DFT results

[r²SCAN with HSE06 band edges] GeTa2O6 in Cc, Ge on Ta's site, site 4a at 0.16 0.25 0.37 (remark: further charges may be stable): unpaired electron number in the q = +1 state = 0.00, unpaired electron number in the q = 0 state = 1, unpaired electron number in the q = -1 state = 0.00
[r²SCAN+rVV10] triclinic C26H20N4O18Tb2 (10-1) surface in P-1, H (out of CH) termination above 2 H (out of CH2O), O, a half layer of C2H2O2, CO (out of CH2O), C (out of CH) and C2H, from the bulk band edges (remark: 4f levels left out): electron affinity χ = 3.42 eV
[r²SCAN+rVV10] monoclinic SnI2 (tin(II) iodide) in C2/m, (100) surface, a half layer of Sn termination above I: outward relaxation of surface Sn atoms relative to the slab center = -0.32 Å
[DFT (r2SCAN)] orthorhombic TiIrP (210) surface in Pnma, P termination above Ti: outward relaxation of surface P atoms relative to the slab center = 0.01 Å